Computed values

formula  space group  case  functional  volume per atom [Å³/atom]
ordered Ga0.5In0.5N  No. 123  at 3 GPa  SevenNet-l3i5 (machine-learned potential)  11.5
RuIrO4  No. 65  -  r²SCAN  10.6
Ga2TeSe  P-6m2  P-6m2 order with 30% unlike pairs  PBE+D3(BJ)  27.3
ordered Mg0.25Cd0.25Zn0.5O  No. 160  +1.5% biaxial strain in the (11-20) plane  MACE-MPA-0+D3(BJ) (machine-learned potential)  13.3